beta-gallium(II) selenide, 2D slab, 3 ML
functional: HSE06@PBE
ionization energy: 5.74 eV
experimental value: GaSe (phase not stated): ionisation energy = 5.4 eV